{"compound": "MgZrNi2", "system": "(010) film, about 10 Å thick (on the ordered crystal's own axes), with Cd for the outermost Mg", "method": "GGA-PBEsol", "density of states N(E) averaged over approximately EF ± 0.2 eV [states/eV per atom]": 0.801}
{"compound": "A15 triniobium germanide", "space_group": "#223", "method": "GGA-PBEsol", "density of states N(E) averaged over approximately EF ± 0.4 eV [states/eV per atom]": 1.093}
{"compound": "WFe2Al", "space_group": "P4/mmm", "method": "SevenNet-0 (machine-learned potential)", "Hill shear modulus [GPa]": 26.63, "polycrystalline Young's modulus (Hill) [GPa]": 75.86, "single-crystal elastic constant C11 [GPa]": 161.5, "single-crystal elastic constant C12 [GPa]": 156.8, "single-crystal elastic constant C13 [GPa]": 159.3, "single-crystal elastic constant C33 [GPa]": 295.3}
{"compound": "ZnHg3Se4", "space_group": "Cm", "method": "r²SCAN", "ΘD (elastic) [K]": 161.3}